Simulation summary

DFT (r2SCAN) predicts that substitutional Au on the Ta site in amorphous Ta50N32O18 (mean over sites) (remark: not checked against measurements; a learned potential made the glass; only 1 site gave a value; sites were chosen for an easy hop of the host's atom) has a defect-pair binding energy with a neighbouring V_Ta (positive: attractive, negative: repulsive) of -0.63 eV.